Computed values

V₂STe₂ (P6̄m2), FM; TPSS; magnetization M: 0.2 Bohr magnetons per atom
LaBi₂FeO₆ (R3), at p = 20 GPa; HSE06 hybrid DFT; magnetization M: 0.5 Bohr magnetons per atom
MnVAsP (P3m1), at p = 1.5 GPa; DFT (PBEsol); magnetization M: 0.4 Bohr magnetons per atom
FeCoNi₂ (Cmmm); DFT (PBE); magnetization M: 1.4 Bohr magnetons per atom